1. amorphous InGaZnO₄, O atom (bonded to 1 In, 1 Ga and 2 Zn at 1.88 to 2.44 Å), defect-free, quenched sample 7: HSE06 on r2SCAN geometries (remark: such values missed their lab check; a learned potential made the glass; the sign means little, as η is near 1) C_Q (e²qQ/h) of ¹⁷O -2.22 MHz